Simulation summary

(101) tetragonal LaCu₂P₂ surface in I4/mmm, tetragonal, 11.0 Å thick film; r²SCAN+SOC; electronic density of states near the Fermi level (within about 0.2 eV): 0.318 states/eV per atom
orthorhombic YSnSe₂O in Cmme, orthorhombic; r²SCAN+D3(BJ); electronic density of states near the Fermi level (within about 0.4 eV): 0.170 states/eV per atom
GaAl3N3P in Cm, neutral Ga vacancy (next to 4 N), 32-atom cell; HSE (remark: doubtful: the moment doesn't fit the electron count, so bands are partly filled on this k-mesh); calculated widest gap in the density of states around EF: 0.635 eV; calculated energy of the lowest unoccupied state relative to the highest occupied state: 0.000 eV; total spin magnetic moment of the cell: 2 μ_B; maximum site-projected spin moment: 0.459 μ_B
(110) tetragonal CaZn₂Al₂ surface in P4/nmm, tetragonal, 4.1 Å thick film; HSE; electronic density of states near the Fermi level (within about 0.2 eV): 0.389 states/eV per atom
hexagonal BaPdTe in P6₃/mmc, hexagonal, neutral Te-site vacancy, simulation box of 24 atoms; r²SCAN; average nearest-neighbor outward relaxation at the defect site: 0.145 Å; displacement d_max of the most displaced host atom: 0.145 Å
Rb4PtAs2 in R-3m, P substituting for As, 1 in 8; HSE; electronic density of states near the Fermi level (within about 0.4 eV): 0.637 states/eV per atom
trigonal ordered Cs₀.₅K₀.₅ZnAs in P3̄m1, trigonal; DFT-LDA (remark: doubtful: it includes the strain energy of another functional's geometry); enthalpy of formation: -0.44 eV per atom
rhombohedral ordered Sn₀.₄Ge₀.₆Se₀.₂Te₀.₈ in R3m, rhombohedral; HSE; calculated E_gap: 0.59 eV